Simulation summary

compound	space group	case	theory	remark	result
monoclinic hafnia	-	nearest-neighbor O_i–O_i pair, charge +1, spin 1/2, about C1 symmetry, nucleus: O with 1 O at 1.37 Å and 3 Hf at 2.18 to 2.35 Å, 1.37 Å from the atom with the most spin	r2SCAN on HSE06 geometries	in a test radical the isotropic part was over 25% off the all-electron value	isotropic ¹⁷O hyperfine constant A_iso -22.0 MHz; anisotropic ¹⁷O hyperfine coupling constant b (A∥ = a + 2b) -26.3 MHz
SiO2(101) surface in the α-cristobalite phase with a silanol number of 4.9 OH/nm² (single silanols)	-	etch step (*O)Si(CH3)3 + HCl(g) → *OH + SiCl(CH3)3(g) (HCl breaking the last Si-O back bond), simulation box with 1.63 nm² in-plane area	transition-state theory on HSE06-D3(BJ)//r2SCAN+rVV10	r2SCAN+rVV10 missed its lab check on barriers	log10 of the elementary-step rate per free surface site in s⁻¹ from the gas at p = 1 Torr and T = 25 °C -15.7; log10 of the elementary-step rate per free surface site in s⁻¹ from the gas at p = 1 Torr and T = 250 °C -8.1; log10 of the elementary-step rate per free surface site in s⁻¹ from the gas at p = 1 Torr and T = 600 °C -4.0; common logarithm of the rate coefficient in s⁻¹ for crossing the barrier from the adsorbed state at 25 °C -8.6; common logarithm of the rate coefficient in s⁻¹ for crossing the barrier from the adsorbed state at 250 °C 0.6
gas-phase reaction e + IrO2I → IrO2 + I⁺ + 2e	-	-	B2GP-PLYP-D3(BJ)//ωB97X-D3(BJ)	not checked against measurements; includes a large, rough spin-orbit shift	0 K thermochemical limit for the reaction 13.02 eV
H-covered AlN(0001)	-	reaction SiH4(g) + H* → SiH3* + H2(g) (exchange with a surface group; the molecule's H atom bonds to the surface group's H atom, and the rest of the molecule stays on the surface) at a surface Al atom, H on three top atoms in four, 1.00 nm² cell	RPBE//r2SCAN+rVV10	not checked against measurements	forward reaction barrier from the adsorbed state 1.12 eV; TS energy vs. separated reactants 0.80 eV; ΔE‡_rev (adsorbed products) 0.94 eV
amorphous In-Ga-Zn oxide (In:Ga:Zn = 2:3:1)	-	O atom (bonded to 4 In at 2.13 to 2.28 Å), defect-free, quenched sample 2	r²SCAN	such values missed their lab check; a learned potential made the glass	¹⁷O C_Q 4.12 MHz; quadrupole asymmetry parameter η 0.17
amorphous Si3N4 with 4.3 NH2 and 4.3 NH per 100 Å² of surface	-	reaction NH2* + HCOOH → O2CH* + NH3, supercell area 1.16 nm², p_gas = 10 Pa	transition-state theory on HSE06-D3(BJ)//r2SCAN+rVV10	r2SCAN+rVV10 missed its lab check on sticking probabilities; its edge-sharing tetrahedra may be unusually reactive; one patch of a glass that a learned potential made; the slab has a lower form	Arrhenius parameter Ea for the rate constant from the adsorbed state at 250 °C 1.05 eV; log10(k/s⁻¹) from the adsorbed state at 250 °C 3.4; log10 of the reverse rate constant in s⁻¹ at 250 °C 5.0; log10 of the reactive sticking probability at 250 °C -4.7
isolated slab with 5 metal-atom layers built from bulk ferroelectric Pca21 ZrO2 in the (111) orientation	-	bulk P along [001], 1 surface oxygen per face per 46 Å² cell replaced, each by 2 chlorine atoms	r2SCAN+rVV10	not checked against measurements; it may have no barrier to the lower form; only metastable; the k-mesh can miss a band edge	electron affinity E_vac − EC (bulk EC, surface with positive bound polarization charge) 2.89 eV; χ (bulk CBM, P⁻ surface) 4.49 eV
Cl on S's site in free-standing monolayer WS2 (2H) under 2% biaxial tension	-	-	HSE06	depends on the cell's size; a lower bound, as the guest's own compounds aren't counted; not checked against measurements	formation energy of the neutral defect under W-rich conditions, with μ_Cl referenced to Cl2 gas 0.38 eV; formation energy of the neutral defect under S-rich conditions, with μ_Cl referenced to Cl2 gas 1.74 eV
parallel bilayer of HfS2 on H-MoTe2 in AbA AbC stacking	-	stacking listed bottom to top, anions in uppercase, layers strained to a common in-plane lattice constant	HSE06-D3(BJ) on r2SCAN+rVV10 geometries	not checked against measurements; sensitive to the layer spacing, which this method didn't relax	energy with respect to AbA BcA stacking 134.40 meV per unit cell
non-crystalline In-Zn oxide of metal composition In:Zn = 1:2	-	O atom (bonded to 2 In and 2 Zn at 1.91 to 2.36 Å), pristine, quenched model 1	HSE06 on r2SCAN geometries	such values missed their lab check; a learned potential made the glass	¹⁷O C_Q 2.37 MHz
gaseous WCp2H2	-	name: bis(cyclopentadienyl)dihydridotungsten	B2GP-PLYP-D3(BJ)//ωB97X-D3(BJ)	not checked against measurements; the ion is at best metastable	adiabatic EA -0.82 eV; vertical photodetachment energy of the anion 0.63 eV
4H-silicon carbide	P6_3mc	nearest-neighbor P_C–H_i pair, 4H polytype, charge 0, on the C site with 4 Si at 1.89 Å, atom: P with 4 Si at 2.14 to 2.23 Å, part of the defect	r²SCAN	-	net Bader charge on P in the ground state -2.01 e
low-density a-InGaZnO4 (ρ = 4.75 g/cm³)	-	mean spectrum of 8 random O atoms, defect-free, melt-quenched sample 4, broadened by 1 eV, energy scale aligned to the experimental peak of ZnO	LAK with a full core hole on r2SCAN geometries	such values missed their lab check; a learned potential made the glass	oxygen K-edge XAS onset (0.25 Mb cross-section threshold) 531.57 eV; O K-edge absorption centroid position in the 528–548 eV window 538.47 eV; position of the only O K-edge absorption peak 534.3 eV
Si0.5Ge0.5(100)-(2×1) with one F per dimer atom	-	etch step (*Si)2(*SiF)GeF + HF(g) → (*Si)2GeF2 + *SiHF (HF breaking the Ge-Si dimer bond), initial first coordination shell of one Ge: F at 1.74 Å and Si at 2.40, 2.41, 2.46 Å, in-plane cell area 1.22 nm²	r2SCAN+rVV10	one random arrangement of the alloy	product-state length of the new Ge-F bond 1.73 Å; product-state length of the new Si-H bond 1.47 Å
ordered InAs0.25P0.75	P-43m	Ge_P, ordered alloy, elemental reference states for all atomic chemical potentials	HSE06	not converged with the cell's size; not checked against measurements	formation energy (charge 0, Fermi level at VBM) 1.96 eV
the gas-phase reaction cyclo[C(CH3)(SiI3)CHCHCHCH] → cyclo[CHCHCHCHCI(CH3)] + SiI2	-	-	RPBE//PBE0-D3(BJ)	not checked against measurements	molar reaction enthalpy at 298 K 199.6 kJ/mol
β-gallium(III) oxide	C2/m	nearest-neighbor N_O–V_O pair, charge -1, on the O site with 3 Ga at 1.84 to 1.94 Å and the O site with 4 Ga at 1.87 to 2.07 Å, atom: O with 4 Ga at 1.85 to 2.14 Å, 2.7 Å from the defect	r²SCAN	-	net Bader charge on O in the ground state -1.31 e; change in O Bader charge relative to the perfect crystal 0.00 e
aluminum oxide	R-3c	α-Al2O3 structure type, tensile axis ∥ [10-11], other σij = 0	r²SCAN	-	stored elastic energy at 1% elongation 1.1 meV/atom; stored elastic energy at 2.5% elongation 6.6 meV/atom; stored elastic energy at 5% elongation 25.0 meV/atom; stored elastic energy at 7.5% elongation 52.8 meV/atom; stored elastic energy at 10% elongation 87.4 meV/atom; stored elastic energy at 12.5% elongation 126.2 meV/atom
bare ruthenium(0001)	-	reaction Ti(NMe2)4 → Ti(NMe2)3* + NMe2* (Ti(NMe2)4 = tetrakis(dimethylamido)titanium) at a full inhibitor layer of butanethiol (bound by BuSH → C4H9S* + ½ H2; 5.7 per nm²), 1.57 nm² of surface per supercell	r2SCAN+rVV10	not checked against measurements; a surface atom is drawn up, over an unknown barrier; the top may be a constrained point on the way into the layer	apparent activation energy relative to the separated reactants 7.07 eV; inhibitor-induced shift in transition-state energy (inhibited minus uninhibited surface, each at its best site) 10.06 eV
non-crystalline In-Ga oxide of metal composition In:Ga = 2:1	-	O atom (bonded to 3 In and 1 Ga; to 2 In and 1 Ga without the defect; 2.71 Å from the defect) at an O vacancy holding one H (charge -1; as H on metal; the missing O was bonded to 3 In and 1 Ga; nearest metals In at 1.7 Å, Ga at 2.2 Å, In at 2.2 Å, Ga at 2.5 Å and Ga at 3.5 Å)	LAK on r2SCAN geometries	such values missed their lab check; a learned potential made the glass; metals trap two of the electrons, and in HSE06 such forms are almost never as stable as charge +1; the sign means little, as η is near 1	¹⁷O C_Q -1.90 MHz
CH3CH adsorbed on the Pt(111) surface	-	-	rev-vdW-DF2	this method missed its lab check	ΔEf [CH4(g)/H2(g) reference] 1.14 eV
H–Ge(111) (one Ge–H bond per surface Ge)	-	band of the Ge-H stretch of GeH bonded to three Ge (9 modes per cell), computational cell 1.2 nm² in area	r2SCAN+rVV10	not checked against measurements; this method's intensities are noisy on Si and Ge, and weak ones by twofold or more	absolute IR intensity A per cell (E-field perpendicular to the surface) 210 km/mol
the reaction BF* + H* → HF* + B* on Mo(321)	-	-	rev-vdW-DF2	not checked against measurements	reaction energy E_rxn, non-interacting separate adsorbates 1.67 eV
OH- and H-passivated Si(100)-2×1 (one of each per dimer, OH lining one side of the row and H the other)	-	Cl atom (in ClMoO2; bonded to Mo) of the adsorbed product of the step O-H* + MoO2Cl2 → O-MoO2Cl* + HCl, coverage = 0.85/nm2	r2SCAN+rVV10	the product may have lower forms	d(Cl–Mo) 2.29 Å; height relative to the topmost heavy atom of the surface before adsorption 2.8 Å